Simulation summary

baddeleyite-type hafnia, Ta at the Hf position (Ta_Hf), defects of charge +1 at 1 × 10²⁰ cm⁻³, no scattering by free electrons or holes; HSE06 (partly with r²SCAN force constants) + T-matrix and Boltzmann transport (remark: the same calculation in r2SCAN missed its lab check on dopants that give free carriers; the defect's scattering is probably a little low; the change in the bonds probably reaches beyond the atoms calculated; the host's anharmonic force constants fit less well than usual); mean phonon-defect scattering rate (1.5 THz): 0.18 ns⁻¹; mean phonon-defect scattering rate (2 THz): 0.67 ns⁻¹; mean phonon-defect scattering rate (3 THz): 5.0 ns⁻¹; mean phonon-defect scattering rate (4 THz): 11 ns⁻¹; mean phonon-defect scattering rate (6 THz): 15 ns⁻¹; mean phonon-defect scattering rate (8 THz): 31 ns⁻¹
Mo(110) with an adatom, reaction Mo* + Hhfac(g) → Mo(hfac)* + 0.5 H2(g) at the added Mo atom (originally bonded to 4 Mo), 1.75 nm² cell; rev-vdW-DF2//r²SCAN+rVV10 (remark: not checked against measurements; a state may be metastable); reaction energy of the ligand's uptake: -3.37 eV
4H-silicon carbide, vanadium at the Si position, quasi-cubic Si site, spin moment 0 μB in charge state +1 and 1 μB in charge state 0; HSE; mass-weighted displacement ΔQ between the charge states (+1/0): 0.60 amu^½ Å; largest displacement of an atom between the charge states (+1/0): 0.06 Å
α-cristobalite SiO2(101) with 4.9 Q3 silanols (single Si-OH) per nm², reaction O-H* + Hf(OMe)4 → O-Hf(OMe)3* + MeOH (first ligand exchange), 1.63 nm² slab cell; RPBE//r²SCAN+rVV10 (remark: not checked against measurements); adsorption energy before reaction (negative if bound): 0.13 eV; reaction energy (from the separated reactants to the separated products): -0.19 eV; reaction energy (from the separated reactants to the adsorbed products, before desorption): -0.42 eV; desorption energy of the gaseous product: 0.23 eV